| Compound | Space group | System | Theory | Electron affinity (EA) [eV] | experimental value |
|---|---|---|---|---|---|
| LiI | Fm-3m | (110) surface, 4.2 Å film | LAK | 2.0 | LiI (Fm-3m): electron affinity = 1.4 eV |
| SnGe$_{2}$SeTe$_{2}$ | P3m1, trigonal | (11$\bar{2}$0) slab, 8.4 Å thin film | DFT (r2SCAN) | 4.1 | - |
| ordered AlP$_{0.6}$As$_{0.4}$ | Imm2, orthorhombic | (010) slab, 9.8 Å thin film | DFT (LDA) | 4.8 | - |
| GaLiCl$_{4}$ | C2/m, monoclinic | two-dimensional (2D) nanosheet, 2-layer stack | PBEsol+D3(BJ) | 4.8 | - |
| CrOCl | - | two-dimensional (2D) nanosheet | hybrid DFT (HSE06) | 4.4 | - |
| CdI2-type SnSe$_{2}$ | - | two-dimensional (2D) nanosheet, 1L | PBE+D3 | 5.2 | SnSe2 (P-3m1): electron affinity = 5.18 eV (n-type) |
| In2SeS | - | sheet | WC | 4.2 | - |
| SnGeO4 | P-421m | (100) surface, 9.2 Å film | PBE0@PBE | 5.7 | - |